Simulation summary

r2SCAN+rVV10 gives KC₆O₃NH₂Cl₂ (#2) a shortest C–H distance of 1.08 Å, a shortest O–N distance of 1.24 Å, a shortest C–O distance of 1.26 Å, a C–C nearest-neighbor distance of 1.37 Å, a shortest C–Cl distance of 1.73 Å and a shortest K–O distance of 2.66 Å. DFT-r2SCAN gives YScNi2Si4 (Amm2) a silicon 3p occupation number per atom of 3.0 and a Si 3p-band center vs. EF (occupied states) of -4.00 eV. DFT-HSE06 gives LiGeCl₃ (#160) a calculated energy gap of 5.26 eV. r2SCAN+U+rVV10 gives C8H18Cl3FeN2O6 (C2) an energy above the ground-state hull of 156 meV per atom and a ρ of 1.85 g/cm^3. DFT-r2SCAN predicts that RbOsO4 (I41/a) has an average Bader volume of Rb of 26.0 Å^3, an average Bader volume of Os of 13.0 Å^3 and an average Bader volume of O of 18.4 Å^3. DFT-r2SCAN predicts that Rh₃CaGe₇ (#167) has a mean Bader effective charge QB of Ca of 1.41 e, a mean Bader effective charge QB of Rh of -0.71 e and a mean Bader effective charge QB of Ge of 0.10 e. r2SCAN+U gives VTaScO₆ (#102) an electron band mass of 4.20 m0. r2SCAN+U gives FeZnGd₂O₆ (#148) a μ_Gd of 6.86 Bohr magnetons, a μ_Zn of -0.05 Bohr magnetons and a μ_Fe of 3.60 Bohr magnetons.